First-principles data

| crystal | symmetry | theory | transverse sound velocity vt of the polycrystalline aggregate [km/s] | Debye temperature ΘD from the average sound velocity [K] |
|---|---|---|---|---|
| monoclinic Ta2VFeCo2 | No. 12 | hybrid DFT (HSE06) | 2.765 | 394.5 |